DFT results

| Crystal | Symmetry | Method | Computed band gap [eV] |
|---|---|---|---|
| potassium sodium bromide (KNa4Br5) | Immm | HISS+SOC | 5.6 |